DFT results

Task: estimate the optB88-vdW//rev-vdW-DF2 result for the reaction MoH2Cp2* → MoH2(cyclo[CCHCHCHCH])(Cp)* + H* on Si-terminated tetragonal MoSi2(112) precovered with 4.8 CH3 per nm² (1.65 nm² cell) (remark: the same calculation in rev-vdW-DF2 missed its lab check on clean surfaces' barriers; it binds differently on the clean surface).
Answer: energy of the transition state less that on the clean surface, both relative to the gas 1.16 eV

Task: estimate the optB88-vdW//rev-vdW-DF2 result for the reaction IrF6* → IrF5* + F* on Ir(211) precovered with 7.3 CO per nm² (1.09 nm² cell) (remark: the same calculation in rev-vdW-DF2 missed its lab check on clean surfaces' barriers; the layer has a lower arrangement that the search missed; the barrier may be too high, as the path starts above the reactants' lowest state; the layer rearranges into a higher form than its reference, and a lower one may exist; it binds differently on the clean surface).
Answer: energy of the transition state less that on the clean surface, both relative to the gas 0.93 eV

Task: estimate the rev-vdW-DF2 result for SiHCl3* → SiHCl2* + Cl* on Si-terminated IrSi(011) (b < a < c) with 19.1 Ir nm⁻² preadsorbed (1.57 nm² cell) (remark: this method missed its lab check on clean surfaces' barriers; the surface itself rearranges; the clean surface's value is doubtful; the saddle is mainly another motion than the bond's breaking; it binds differently on the clean surface).
Answer: energy of the transition state less that on the clean surface, both relative to the gas -0.14 eV

Task: estimate the r2SCAN+rVV10//rev-vdW-DF2 result for the Ru(0001) surface step HCOOH(a) → CHOH(a) + O(a) (1.9 MeCp/nm² preadsorbed) (1.59 nm² cell) (remark: the same calculation in rev-vdW-DF2 missed its lab check on clean surfaces' barriers; the clean surface's cell may differ in width).
Answer: energy of the transition state less that on the clean surface, both relative to the gas 0.20 eV

Q: What does RPBE//rev-vdW-DF2 give for the reaction RhCl(CO)2* + H* → Rh(CO)2* + HCl* on Si-terminated MnP-type RhSi(011) (axes b < a < c) precovered with 12.6 H per nm² (1.58 nm² cell)?
A: The energy of the transition state less that on the clean surface, both relative to the gas is 1.65 eV.

Task: estimate the rev-vdW-DF2 result for the reaction Ni(EtCp)2* → Ni(cyclo[C(CHCH3)CHCHCHCH])(EtCp)* + H* on Ni/Si-terminated NiSi(111) precovered with 1.3 (EtCp) per nm² (1.54 nm² cell) (remark: this method missed its lab check on clean surfaces' barriers; the clean surface's cell may differ in width).
Answer: energy of the transition state less that on the clean surface, both relative to the gas -0.01 eV

Q: What does rev-vdW-DF2 give for the reaction Si2H6* → 2 SiH3* on Ni-terminated δ-Ni2Si(100) (axes b < a < c) precovered with 2.9 CH2CHCH2 per nm² (1.05 nm² cell) (remark: this method missed its lab check on clean surfaces' barriers; the layer rearranges into a higher form than its reference, and a lower one may exist; the clean surface was searched harder than the layer; only an estimate, as no saddle converged)?
A: The energy of the transition state less that on the clean surface, both relative to the gas is 1.17 eV.

Q: What does rev-vdW-DF2 give for the reaction SiH3N(CH3)2* → N(CH3)2* + SiH3* on Si-terminated PtSi(011) (axes b < a < c) precovered with 3.8 PF3 per nm² (1.58 nm² cell) (remark: this method missed its lab check on clean surfaces' barriers; the barrier may be far too high, as the path may not begin at the reactant's lowest pose; counts from the reactant's rearranged layer; the top may be too high, as its layer is in a higher form than the reactant's)?
A: The energy of the transition state less that on the clean surface, both relative to the gas is 0.70 eV.

Task: estimate the optB88-vdW//rev-vdW-DF2 result for the splitting of surface-bound N2O into surface-bound NO and N on the molybdenum (110) surface already carrying 2.3 ethylcyclopentadienyl ligands per square nanometer (1.75 nm² cell) (remark: the same calculation in rev-vdW-DF2 missed its lab check on clean surfaces' barriers; the clean surface's cell may differ in width; the clean surface's value is doubtful).
Answer: energy of the transition state less that on the clean surface, both relative to the gas -0.29 eV

Q: What does optB88-vdW//rev-vdW-DF2 give for the reaction (CH3)2NNH2* → N(CH3)2* + NH2* on Rh(111) precovered with 1.9 (MeCp) per nm² (1.57 nm² cell) (remark: the same calculation in rev-vdW-DF2 missed its lab check on clean surfaces' barriers; the clean surface's cell may differ in width)?
A: The energy of the transition state less that on the clean surface, both relative to the gas is 0.38 eV.

Task: estimate the optB88-vdW//rev-vdW-DF2 result for the reaction Cu(P(CH3)3)(Cp)* → Cu(Cp)* + P(CH3)3* on Al-terminated θ-CuAl2(001) precovered with 6.0 C2H5 per nm² (1.83 nm² cell) (remark: the same calculation in rev-vdW-DF2 missed its lab check on clean surfaces' barriers; the surface itself rearranges; the layer rearranges into a higher form than its reference, and a lower one may exist; the search may have missed a lower arrangement of the layer; getting through the layer probably has a higher barrier; it binds differently on the clean surface).
Answer: energy of the transition state less that on the clean surface, both relative to the gas 2.55 eV

Q: What does RPBE//rev-vdW-DF2 give for the dissociation of adsorbed Nb(CH3)3Cl2 into adsorbed Nb(CH3)2Cl2 and CH3 on Si-terminated NbSi2(10-12) with 5.2 preadsorbed I atoms per nm² (1.53 nm² cell) (remark: the layer rearranges into a higher form than its reference, and a lower one may exist; it binds differently on the clean surface)?
A: The energy of the transition state less that on the clean surface, both relative to the gas is 3.76 eV.